DFT results

formula & symmetry & functional & result \\
\hline
GdIrCu & Imma, #74 & r2SCAN & Gd 5d partial density of states at the Fermi level per eV per Gd atom 0.47; Gd 4f partial density of states at the Fermi level per eV per Gd atom 0.027; Ir 5d partial density of states at the Fermi level per eV per Ir atom 0.43; Cu 3d partial density of states at the Fermi level per eV per Cu atom 0.12 \\
Ba2Zn5Si & Cmcm & r2SCAN & Ba 5d partial density of states at the Fermi level per eV per Ba atom 0.89; Zn 3d partial density of states at the Fermi level per eV per Zn atom 0.006; Si 3p partial density of states at the Fermi level per eV per Si atom 0.43 \\